Simulation summary

crystal; system; method; remark; result
SiMe3Cl adsorbed on amorphous HfO2 with 6.7 F per nm²; intact molecule, surface coverage 0.84 nm^-2; r2SCAN+rVV10; "one small patch, and a learned potential made the glass; the surface is metastable, as it has a lower form"; "surface deformation energy 0.12 eV; E_def(adsorbate) 0.05 eV; adsorbate-surface interaction energy E_int at the adsorbed geometry -1.14 eV; nonlocal dispersion contribution to the adsorption energy -0.43 eV"
Ni(EtCp)2 adsorbed on α-cristobalite SiO2(101) with 4.9 single silanols per nm²; intact molecule, surface coverage 0.61 nm^-2; r2SCAN+rVV10; -; "surface deformation energy 0.14 eV; E_def(adsorbate) 0.02 eV; adsorbate-surface interaction energy E_int at the adsorbed geometry -1.07 eV; nonlocal dispersion contribution to the adsorption energy -0.50 eV"
Hf(NEtMe)4 adsorbed on Si(111), with one H on each top Si atom; coverage 0.65 per nm², intact; r2SCAN+rVV10; -; "surface deformation energy 0.01 eV; E_def(adsorbate) 0.06 eV; adsorbate-surface interaction energy E_int at the adsorbed geometry -0.67 eV; nonlocal dispersion contribution to the adsorption energy -0.57 eV"
O adatom on GaN(0001) with 0.75 ML OH and 0.25 ML H2O (per top-layer Ga atom); surface coverage 0.95 /nm²; r2SCAN+rVV10; "the slab has an unscreened polarization field; the surface is metastable, as it has a lower form; a bond of the surface opens"; "surface deformation energy 2.03 eV; adsorbate-surface interaction energy E_int at the adsorbed geometry -4.05 eV; nonlocal dispersion contribution to the adsorption energy -0.12 eV; zero-point energy change upon adsorption (ΔZPE) 0.09 eV; highest harmonic vibrational frequency of the adsorbate 915 cm-1"
MoCl5 on β-Si3N4(0001) with 6.0 F and 6.0 NH per nm²; intact molecule, surface coverage 0.67 nm^-2; r2SCAN+rVV10; -; "surface deformation energy 0.03 eV; E_def(adsorbate) 0.14 eV; adsorbate-surface interaction energy E_int at the adsorbed geometry -0.82 eV; nonlocal dispersion contribution to the adsorption energy -0.45 eV; zero-point energy change upon adsorption (ΔZPE) 0.02 eV; highest harmonic vibrational frequency of the adsorbate 457 cm-1"
EtSH adsorbed on bare cubic TaN(100), distorted; intact molecule, surface coverage 0.65 nm^-2; r2SCAN+rVV10; "the thin slab distorts; the surface is metastable, as it has a lower form"; "surface deformation energy 0.12 eV; E_def(adsorbate) 0.01 eV; adsorbate-surface interaction energy E_int at the adsorbed geometry -1.29 eV; nonlocal dispersion contribution to the adsorption energy -0.35 eV"
O2 adsorption complex on clean W(110); intact molecule, surface coverage 0.88 nm^-2; r2SCAN+rVV10; at best metastable, as a reacted form is lower in r2SCAN+rVV10; "surface deformation energy 0.43 eV; E_def(adsorbate) 0.15 eV; adsorbate-surface interaction energy E_int at the adsorbed geometry -1.97 eV; nonlocal dispersion contribution to the adsorption energy -0.11 eV; zero-point energy change upon adsorption (ΔZPE) 0.05 eV; highest harmonic vibrational frequency of the adsorbate 1277 cm-1"
HNEt2 adsorbed on hydroxylated monoclinic ZrO2(-111), with 4.5 bridging OH per nm²; intact molecule, surface coverage 0.75 nm^-2; r2SCAN+rVV10; -; "surface deformation energy 0.19 eV; E_def(adsorbate) 0.14 eV; adsorbate-surface interaction energy E_int at the adsorbed geometry -1.68 eV; nonlocal dispersion contribution to the adsorption energy -0.45 eV"
N atom adsorbed on bare NiAl(110); surface coverage 1.08 /nm²; r2SCAN+rVV10; a bond of the surface opens; "surface deformation energy 0.58 eV; adsorbate-surface interaction energy E_int at the adsorbed geometry -5.90 eV; nonlocal dispersion contribution to the adsorption energy -0.11 eV; zero-point energy change upon adsorption (ΔZPE) 0.09 eV; highest harmonic vibrational frequency of the adsorbate 670 cm-1"
OH adsorption complex on clean Ir(111); intact molecule, surface coverage 0.98 nm^-2; r2SCAN+rVV10; -; "surface deformation energy 0.14 eV; E_def(adsorbate) 0.00 eV; adsorbate-surface interaction energy E_int at the adsorbed geometry -2.85 eV; nonlocal dispersion contribution to the adsorption energy -0.15 eV; zero-point energy change upon adsorption (ΔZPE) 0.14 eV; highest harmonic vibrational frequency of the adsorbate 3664 cm-1"
trimethylaluminum (TMA) adsorbed on clean AlN(10-10); intact molecule, surface coverage 1.08 nm^-2; r2SCAN+rVV10; at best metastable, as a reacted form is lower in r2SCAN+rVV10; "surface deformation energy 0.51 eV; E_def(adsorbate) 1.79 eV; adsorbate-surface interaction energy E_int at the adsorbed geometry -5.31 eV; nonlocal dispersion contribution to the adsorption energy -0.39 eV"
CO2 adsorbed on Mo(110)-(2×1)-O with 0.5 ML O in threefold hollows; intact molecule, surface coverage 0.89 nm^-2; r2SCAN+rVV10; -; "surface deformation energy 0.58 eV; E_def(adsorbate) 3.54 eV; adsorbate-surface interaction energy E_int at the adsorbed geometry -4.68 eV; nonlocal dispersion contribution to the adsorption energy -0.31 eV; zero-point energy change upon adsorption (ΔZPE) 0.00 eV; highest harmonic vibrational frequency of the adsorbate 1433 cm-1"